DFT results

1. alpha-quartz SiO2 (P3221), Pt on Si's site, charge +1, spin 1/2, about C2 symmetry, nucleus: O with 1 Si at 1.68 Å and 1 Pt at 1.88 Å, 1.88 Å from the atom with the most spin, mean of 2 alike: HSE (remark: the ground state is unsure) a<sub>iso</sub>(¹⁷O) -6.20 MHz, electron–nuclear dipolar coupling constant T for ¹⁷O (A∥ = A<sub>iso</sub> + 2T) -40.5 MHz, ¹⁷O NQCC -10.6 MHz, EFG asymmetry parameter η 0.48, local spin population from Voronoi analysis 0.207 electrons, s-projected spin magnetization within the atom's PAW sphere 0.002 electrons
2. β-gallia (C2/m), Al<sub>Ga</sub>-O<sub>i</sub> complex, charge -1, spin 1/2, on the Ga site with 6 O at a mean 2.00 Å, about C1 symmetry, nucleus: O with 1 Al at 1.81 Å and 2 Ga at 1.88 to 1.93 Å, 2.12 Å from the atom with the most spin: PBEsol on HSE06 geometries (remark: this charge is never the stable one) a<sub>iso</sub>(¹⁷O) -46.8 MHz, electron–nuclear dipolar coupling constant T for ¹⁷O (A∥ = A<sub>iso</sub> + 2T) -34.5 MHz, ¹⁷O NQCC 2.54 MHz, local spin population from Voronoi analysis 0.202 electrons
3. Si<sub>2</sub>N<sub>2</sub>O (disilicon dinitride oxide) (Cmc2<sub>1</sub>), Ge<sub>Si</sub>, charge -1, spin 1/2, about C1 symmetry, nucleus: O with 1 Si at 1.61 Å and 1 Ge at 1.89 Å, 1.89 Å from the atom with the most spin: PBEsol on HSE06 geometries (remark: this charge is never the stable one) a<sub>iso</sub>(¹⁷O) -143 MHz, electron–nuclear dipolar coupling constant T for ¹⁷O (A∥ = A<sub>iso</sub> + 2T) -27.3 MHz, ¹⁷O NQCC 3.75 MHz, local spin population from Voronoi analysis 0.183 electrons
4. theta-aluminium oxide, Vac<sub>O</sub>, charge -1, spin 1/2, on the O site with 3 Al at a mean 1.79 Å, about Cs symmetry, nucleus: O with 4 Al at 1.88 to 1.98 Å, 4.4 Å from the atom with the most spin, mean of 2 alike: r²SCAN on HSE06 geometries (remark: in a test radical the isotropic part was over 25% off the all-electron value) a<sub>iso</sub>(¹⁷O) -37.3 MHz, electron–nuclear dipolar coupling constant T for ¹⁷O (A∥ = A<sub>iso</sub> + 2T) -3.74 MHz
5. rutile germanium oxide (P4<sub>2</sub>/mnm), Vac<sub>Ge</sub>, charge 0, spin 1, about Cs symmetry, nucleus: O with 2 Ge at 1.73 to 1.77 Å, 2.49 Å from the atom with the most spin: PBEsol on HSE06 geometries (remark: a lower, rearranged state exists; the state is in doubt; the ground state is unsure) a<sub>iso</sub>(¹⁷O) 0.81 MHz, electron–nuclear dipolar coupling constant T for ¹⁷O (A∥ = A<sub>iso</sub> + 2T) -2.59 MHz, ¹⁷O NQCC -8.12 MHz, local spin population from Voronoi analysis 0.034 electrons
6. InGaZnO<sub>4</sub> (IGZO) (P2/m), Sn<sub>In</sub>-Zn<sub>Ga</sub> complex, Ga and Zn ordered in rows, charge +1, spin 1/2, on the In site with 6 O at a mean 2.19 Å, about Cs symmetry, nucleus: O with 1 Zn at 2.00 Å and 3 In at 2.16 to 2.17 Å, 2.89 Å from the atom with the most spin, mean of 2 alike: HSE a<sub>iso</sub>(¹⁷O) -2.99 MHz, electron–nuclear dipolar coupling constant T for ¹⁷O (A∥ = A<sub>iso</sub> + 2T) -4.97 MHz, local spin population from Voronoi analysis 0.026 electrons, s-projected spin magnetization within the atom's PAW sphere 0.001 electrons, local p-channel spin population (PAW-sphere projection) 0.025 electrons
7. bixbyite indium sesquioxide, Ru<sub>In</sub>, charge +2, spin 3/2, on the In site with 6 O at a mean 2.18 Å, about S6 symmetry, nucleus: O with 1 Ru at 1.96 Å and 3 In at 2.24 to 2.33 Å, 1.96 Å from the atom with the most spin, mean of 6 alike: PBEsol on HSE06 geometries a<sub>iso</sub>(¹⁷O) -1.62 MHz, electron–nuclear dipolar coupling constant T for ¹⁷O (A∥ = A<sub>iso</sub> + 2T) 3.18 MHz, ¹⁷O NQCC -3.08 MHz, local spin population from Voronoi analysis 0.116 electrons
8. monoclinic HfO2 (P21/c), C on O's site next to a vacancy of O, charge -1, spin 1/2, on the O site with 4 Hf at a mean 2.20 Å and the O site with 3 Hf at a mean 2.08 Å, about C1 symmetry, nucleus: O with 3 Hf at 2.05 to 2.14 Å, 3.61 Å from the atom with the most spin: PBEsol on HSE06 geometries a<sub>iso</sub>(¹⁷O) -9.98 MHz, electron–nuclear dipolar coupling constant T for ¹⁷O (A∥ = A<sub>iso</sub> + 2T) -2.36 MHz, ¹⁷O NQCC 0.77 MHz, local spin population from Voronoi analysis 0.039 electrons
9. antiferrodistortive strontium titanium oxide, Al<sub>Ti</sub>, charge +1, spin 1, about C1 symmetry, nucleus: O with 2 Ti at 1.90 to 2.04 Å and 2 Sr at 2.67 to 2.72 Å, 2.72 Å from the atom with the most spin, mean of 2 alike: HSE (remark: some of the distortion may be the host's own) a<sub>iso</sub>(¹⁷O) -3.99 MHz, electron–nuclear dipolar coupling constant T for ¹⁷O (A∥ = A<sub>iso</sub> + 2T) -4.65 MHz, ¹⁷O NQCC -1.49 MHz, EFG asymmetry parameter η 0.77, local spin population from Voronoi analysis 0.053 electrons, s-projected spin magnetization within the atom's PAW sphere 0.001 electrons
10. ZnO (zinc(II) oxide), N<sub>i</sub>, charge +1, spin 1, about Cs symmetry, nucleus: O with 4 Zn at 1.93 to 1.98 Å, 2.95 Å from the atom with the most spin, mean of 2 alike: DD-PBE0 on HSE06 geometries a<sub>iso</sub>(¹⁷O) -5.56 MHz, electron–nuclear dipolar coupling constant T for ¹⁷O (A∥ = A<sub>iso</sub> + 2T) -2.33 MHz, ¹⁷O NQCC -0.86 MHz, local spin population from Voronoi analysis 0.025 electrons
11. monoclinic zirconium oxide (P2<sub>1</sub>/c), C<sub>O</sub>, charge +3, spin 1/2, on the O site with 3 Zr at a mean 2.09 Å, about C1 symmetry, nucleus: O with 1 C at 1.38 Å and 2 Zr at 2.21 to 2.23 Å, 1.38 Å from the atom with the most spin: DD-PBE0 on HSE06 geometries a<sub>iso</sub>(¹⁷O) -10.4 MHz, electron–nuclear dipolar coupling constant T for ¹⁷O (A∥ = A<sub>iso</sub> + 2T) -18.7 MHz, ¹⁷O NQCC -7.17 MHz, local spin population from Voronoi analysis 0.107 electrons
12. HfZrO<sub>4</sub> (HZO) (Pc), Al<sub>Zr</sub>, polar orthorhombic phase, Hf and Zr in alternate (001) planes, charge +1, spin 1, about C1 symmetry, nucleus: O with 1 Al at 2.03 Å and 2 Hf at 2.17 to 2.32 Å, with the most spin, mean of 2 alike: DD-PBE0 on HSE06 geometries (remark: a lower, rearranged state exists) a<sub>iso</sub>(¹⁷O) -22.5 MHz, electron–nuclear dipolar coupling constant T for ¹⁷O (A∥ = A<sub>iso</sub> + 2T) -59.9 MHz, ¹⁷O NQCC -13.0 MHz, local spin population from Voronoi analysis 0.794 electrons